1. Sr₃Ni₂Cu₄P₆ in #139: DFT (r2SCAN) ρ 5.61 g/cc, E_hull (compound itself excluded from the hull) 33 meV/atom, cohesive energy of the solid 4.09 eV per atom, D(EF) 0.23 per eV per atom
2. Ni(NH₃)₂C₂O₄ in #12: r²SCAN+rVV10 ρ 2.22 g/cc, E_hull (compound itself excluded from the hull) 30 meV/atom, cohesive energy of the solid 4.52 eV per atom
3. Fe₄Al₃ in #12: DFT (r2SCAN) ρ 5.79 g/cc, cohesive energy of the solid 4.34 eV per atom
4. defect chalcopyrite magnesium gallium selenide: DFT (r2SCAN) ρ 4.44 g/cc, E_hull (compound itself excluded from the hull) -15 meV/atom, cohesive energy of the solid 3.44 eV per atom
5. La₂NiCu₃ in #25: DFT (r2SCAN) ρ 7.21 g/cc, E_hull (compound itself excluded from the hull) 6 meV/atom, cohesive energy of the solid 4.24 eV per atom, D(EF) 0.75 per eV per atom
6. PrCuGe₂ in #63: DFT (r2SCAN) ρ 7.43 g/cc, E_hull (compound itself excluded from the hull) -1 meV/atom, D(EF) 0.22 per eV per atom
7. YFe₂Al₂B in #123: DFT (r2SCAN) ρ 5.01 g/cc, E_hull (compound itself excluded from the hull) 79 meV/atom, cohesive energy of the solid 4.82 eV per atom, D(EF) 0.49 per eV per atom
8. Cs₂NaSb in #63: r²SCAN+rVV10 ρ 3.63 g/cc, E_hull (compound itself excluded from the hull) 18 meV/atom, cohesive energy of the solid 1.93 eV per atom
9. BaSn2 in P-3m1: DFT (r2SCAN) ρ 5.74 g/cc, E_hull (compound itself excluded from the hull) -50 meV/atom, D(EF) 0.04 per eV per atom
10. Na2Ni3(PO4)2(OH)2 in C2/m: r²SCAN+U ρ 3.82 g/cc, E_hull (compound itself excluded from the hull) -7 meV/atom
11. Gd₂Cu(SO₄)₂(TeO₃)₂ in #2: r²SCAN+U ρ 5.34 g/cc, E_hull (compound itself excluded from the hull) -20 meV/atom
12. NbRuBe4 in F-43m: DFT (r2SCAN) ρ 6.17 g/cc, E_hull (compound itself excluded from the hull) -58 meV/atom, cohesive energy of the solid 5.09 eV per atom, D(EF) 0.27 per eV per atom
13. KCl₅ in #8: rev-vdW-DF2 ρ 2.01 g/cc, E_hull (compound itself excluded from the hull) 32 meV/atom
14. La4TaN5 in I4: DFT (r2SCAN) ρ 7.96 g/cc, E_hull (compound itself excluded from the hull) 29 meV/atom, cohesive energy of the solid 6.26 eV per atom, D(EF) 0.32 per eV per atom
15. Mn3Pd7 in C2/m: DFT (r2SCAN) ρ 10.17 g/cc, E_hull (compound itself excluded from the hull) 8 meV/atom, cohesive energy of the solid 4.25 eV per atom, D(EF) 0.51 per eV per atom
16. zinc diselenide in #113: DFT (r2SCAN) ρ 4.81 g/cc, E_hull (compound itself excluded from the hull) 97 meV/atom, cohesive energy of the solid 2.65 eV per atom